PBEsol predicts that Fe₃NiB₄ [Pmn2₁] has a maximum distance from B to its first-shell neighbors of 1.800 Å.
r2SCAN gives AlB2N3 [Cmc21] (+0.8% biaxial strain in the (010) plane) a maximum distance from B to its first-shell neighbors of 1.653 Å and an ε⊥ (normal to the (010) plane) of -0.374 %.
r2SCAN predicts that Ni3B [Pnma] has a maximum distance from B to its first-shell neighbors of 2.274 Å.
r2SCAN gives Al3B5N8 [Cm] (+2% uniaxial strain along [100]) a maximum distance from B to its first-shell neighbors of 1.765 Å and an average transverse strain of -0.389 %.